Simulation summary

Compound & Symmetry & Case & Functional & Remark & Result \\
\hline
wurtzite AlN & - & magnesium dopant on an aluminum site, charge 0, spin 1/2, about C3v symmetry, nucleus: N with 3 Al at 1.91 Å and 1 Mg at 2.25 Å, with the most spin & HSE06 & - & ¹⁴N Fermi contact hyperfine constant 16.9 MHz; b(¹⁴N) in A∥ = a + 2b 31.3 MHz; ¹⁴N quadrupole coupling constant e²qQ/h 5.20 MHz; asymmetry parameter η 0.00; Voronoi spin population of the atom 0.661 electrons; site-projected net spin of s character (PAW sphere) 0.015 electrons \\
sinoite (Si$_{2}$N$_{2}$O) & - & defect pair of a silicon vacancy and a fluorine dopant on an oxygen site, charge -1, spin 1, about C1 symmetry, nucleus: N with 2 Si at 1.68 to 1.69 Å, with the most spin & r²SCAN on HSE06 geometries & in a test radical the isotropic part was over 25% off the all-electron value & ¹⁴N Fermi contact hyperfine constant 34.6 MHz; b(¹⁴N) in A∥ = a + 2b 18.2 MHz \\
BN & F-43m, cubic & boron vacancy, charge -1, spin 1, about Cs symmetry, nucleus: N with 4 B at 1.56 to 1.59 Å, 2.45 Å from the atom with the most spin, mean of 4 alike & HSE06 & - & ¹⁴N Fermi contact hyperfine constant 3.67 MHz; b(¹⁴N) in A∥ = a + 2b 1.24 MHz; ¹⁴N quadrupole coupling constant e²qQ/h 0.13 MHz; asymmetry parameter η 0.10; Voronoi spin population of the atom 0.038 electrons; site-projected net spin of s character (PAW sphere) 0.003 electrons \\
beta-Si3N4 & P63/m & Al on Si's site next to a vacancy of N, charge -1, spin 1/2, on the N site with 3 Si at a mean 1.73 Å, about Cs symmetry, nucleus: N with 2 Si at 1.70 Å and 1 Al at 1.89 Å, 2.98 Å from the atom with the most spin & r²SCAN on HSE06 geometries & in a test radical the isotropic part was over 25% off the all-electron value & ¹⁴N Fermi contact hyperfine constant 11.9 MHz; b(¹⁴N) in A∥ = a + 2b 1.30 MHz \\
wurtzite GaN & P6$_{3}$mc, hexagonal & germanium dopant on a nitrogen site, charge +1, spin 1, about C3v symmetry, nucleus: N with 4 Ga at 1.92 to 1.97 Å, 3.24 Å from the atom with the most spin, mean of 6 alike & r²SCAN on HSE06 geometries & in a test radical the isotropic part was over 25% off the all-electron value & ¹⁴N Fermi contact hyperfine constant 7.35 MHz; b(¹⁴N) in A∥ = a + 2b 2.35 MHz \\
α-quartz SiO$_{2}$ & - & defect pair of a nitrogen dopant on an oxygen site and a boron dopant on a silicon site, charge +1, spin 1/2, about C1 symmetry, nucleus: N with 1 O at 1.33 Å, 1 B at 1.54 Å and 1 Si at 1.89 Å, part of the defect and with the most spin & r²SCAN on HSE06 geometries & in a test radical the isotropic part was over 25% off the all-electron value & ¹⁴N Fermi contact hyperfine constant 52.5 MHz; b(¹⁴N) in A∥ = a + 2b 37.6 MHz \\
beta-Ga2O3 & C2/m & N on O's site, charge 0, spin 1/2, on the O site with 3 Ga at a mean 1.87 Å, about Cs symmetry, nucleus: N with 3 Ga at 1.88 to 1.96 Å, part of the defect and with the most spin & PBEsol on HSE06 geometries & - & ¹⁴N Fermi contact hyperfine constant 25.4 MHz; b(¹⁴N) in A∥ = a + 2b 37.3 MHz; ¹⁴N quadrupole coupling constant e²qQ/h 3.52 MHz; Voronoi spin population of the atom 0.799 electrons \\